{"compound": "the transition state of the gas-phase protolysis RhCl3 + PH3 → Rh(PH2)Cl2 + HCl", "system": "singlet path", "method": "ωB97X-D3(BJ)", "imaginary frequency magnitude [cm^-1]": 969, "total Hirshfeld charge of the reactant 1 fragment [e]": -0.22}
{"compound": "the second transition state in the aqueous cleavage of the Sc-N bond of Sc(OH)2(H2O)-NHSc(OH)2(H2O) (a cluster model of ScN) by HF", "system": "3 further explicit waters, etchant at 1 mol/L, a path on which the metal first binds the new group; at this point: Sc-N breaks and H transfer", "method": "B3LYP-D4/C-PCM", "imaginary frequency magnitude [cm^-1]": 314}
{"compound": "RhF6 + HCOOH → Rh(HCOO)F5 + HF TS (protolysis, gas phase)", "system": "quartet path, step 2 of 3", "method": "ωB97X-D3(BJ)", "imaginary frequency magnitude [cm^-1]": 204, "r(F–O) for the extra bond linking the two reactants [Å]": 1.96, "MBO of the extra F–O bond between the two reactants": 0.31, "total Hirshfeld charge of the reactant 1 fragment [e]": -0.22, "spin density summed over the first reactant's atoms": 2.69}
{"compound": "transition state of the gas-phase ligand exchange CoCp2 + Al(CH3)3 → Co(CH3)Cp + Al(CH3)2Cp", "system": "doublet manifold, reaction step 2 of 2", "method": "ωB97X-V", "remark": "spin-contaminated", "imaginary frequency magnitude [cm^-1]": 48, "r(Co–Al) for the extra bond linking the two reactants [Å]": 2.64, "MBO of the extra Co–Al bond between the two reactants": 0.27, "total Hirshfeld charge of the reactant 1 fragment [e]": 0.10, "spin density summed over the first reactant's atoms": 1.04}
{"compound": "third transition state in the aqueous cleavage of the Y-O bond of Y(OH)2(H2O)-OSi(OH)3 (a cluster model of a silicate of Y) by H3PO4", "system": "3 further explicit waters, etchant at 1 mol/L, a path on which the metal first binds the new group; at this point: Y-O breaks", "method": "B3LYP-D4/C-PCM", "imaginary frequency magnitude [cm^-1]": 94}
{"compound": "transition state of the gas-phase oxidative addition MoHCp(CO)2 + CH4 → MoH2(CH3)Cp(CO)2", "system": "singlet-state reaction", "method": "ωB97X-D3(BJ)", "imaginary frequency magnitude [cm^-1]": 805, "r(C–H) for the extra bond linking the two reactants [Å]": 1.91, "MBO of the extra C–H bond between the two reactants": 0.13, "total Hirshfeld charge of the reactant 1 fragment [e]": 0.06}
{"compound": "transition state of the gas-phase oxidative addition Ru(cymene) + CH3OH → RuH(cymene)(CH3O)", "system": "singlet path; cymene: p-cymene", "method": "ωB97X-D3(BJ)", "imaginary frequency magnitude [cm^-1]": 1115, "r(Ru–C) for the extra bond linking the two reactants [Å]": 2.31, "MBO of the extra Ru–C bond between the two reactants": 0.27, "r(Ru–H) for the extra bond linking the two reactants [Å]": 1.87, "MBO of the extra Ru–H bond between the two reactants": 0.25, "total Hirshfeld charge of the reactant 1 fragment [e]": 0.09}
{"compound": "transition state of the gas-phase silylation Cu(acac)2 + SiH2Cl2 → Cu(SiHCl2)(acac) + Hacac", "system": "doublet path; Hacac: acetylacetone (enol), acac: acetylacetonate", "method": "ωB97X-D3(BJ)", "imaginary frequency magnitude [cm^-1]": 1368, "r(Cu–H) for the extra bond linking the two reactants [Å]": 1.80, "MBO of the extra Cu–H bond between the two reactants": 0.21, "total Hirshfeld charge of the reactant 1 fragment [e]": 0.13, "spin density summed over the first reactant's atoms": 0.84}